DFT results

wolframite-type ScTaO₄ was studied in r2SCAN, where its net magnetic moment μ equals 0.00 μB per atom.

Within r2SCAN, MnOs₂O₆ in C2/m, No. 12 is found to have a volume of 10.0 Å³/atom.

Within r²SCAN+rVV10, LaBi₃O₆ in I4/mmm, No. 139 is found to have a formation energy per atom of -1.90 eV per atom.

HfTiMnC in P4mm, No. 99 was studied in r2SCAN, where its net magnetic moment μ equals 0.43 μB per atom.

Within r2SCAN, Tl4Ca3O9 in Cm is found to have a D_calc of 8.01 g/cc, an energy above the convex hull of competing phases of 1 meV/atom and an E_coh per atom of 4.22 eV per atom.

Within r2SCAN, the B2 TiCo(2 2 1) surface in Pm3̄m, No. 221 is found to have a vacuum work function of 3.59 eV.

Within r²SCAN+rVV10, AgBi₂TaS₆ in P2₁, No. 4 is found to have a volume of 23.4 Å³/atom.

Within r2SCAN, Nd₂CuTiO₆ in P2₁/c, No. 14 is found to have a volume of 12.0 Å³/atom.

Within r²SCANh, Lu2MgTaO5N in Pc is found to have a volume of 11.5 Å³/atom.

BaSr6Ga4HfTa4O24 in R3 was studied in r2SCAN, where its net magnetic moment μ equals 0.00 μB per atom.

Within r²SCAN+rVV10, AuCrSnTe5 in Pm is found to have a max. atomic moment of 3.23 μ_B, a μ_0M_s of 0.00 T, a spin polarization ratio at the Fermi energy (absolute value) of 3 % and a FM stabilisation energy against the most favourable competing order of -30 meV per magnetic atom.

YAlAs₂ in P2₁/c, No. 14 was studied in r²SCAN+rVV10, where its theoretical band gap equals 1.11 eV.